formula	system	method	remark	E$_{z}$ in the film (+z along the out-of-plane polarization) [MV/cm]
short-circuited TiN(111)/ZrO$_{2}$(001)/TiN(111) capacitor with a polar Pca2_1 film and Ti-terminated electrodes	8 cation planes thick, rock-salt TiN strained to fit the film, abrupt single-domain model, polarization counted from cubic fluorite, with 1/2 O added and 1/2 H added for each outermost cation at its top interface, polarized toward the top interface	LDA on r2SCAN+rVV10 geometries	not checked against measurements	-0.7